DFT results

At the r²SCAN level, a (010) film of TiGeSi (around 9 Å in thickness, indices relative to the ordered structure's axes) shows a computed E_gap of 0.0 eV.

According to PBE, the (010) surface of BiSb3Se2Te4 in Cm (8.4 Å film) has an EA of 4.0 eV.